Simulation summary

CdSnZn2O4 (Pm), neutral Zn-on-Sn antisite, 32-atom cell / B1WC (remark: doubtful: a label or description may not fit the structure that was computed) / calculated widest gap near the Fermi level: 2.389 eV / calculated gap between filled and empty levels: 2.389 eV
K2Sb2SeTe3 (P1), Br substituting for Te (site 2 of 3), 1 in 12 / r²SCAN / lattice constant a: 6.719 Å / lattice constant b: 6.949 Å / lattice constant c: 7.620 Å / mean distance from the doped site to its 4 nearest neighbours: 3.231 Å / change in volume per atom: -2.798 %